First-principles data

crystal, case, functional, Te–O(carboxyl) bond length [angstrom], shortest Te–O(hydroxide) distance [angstrom], Te–OH bond length (max) [angstrom]
water-solvated [Te(C3H3O4)(OH)3] complex, "seesaw, singlet, ligand bound by 1 carboxyl O, protonated at carboxyl O; ligand, in any protonation state: malonate", B3LYP-D4/C-PCM with no outer waters, 2.354, 1.943, 1.973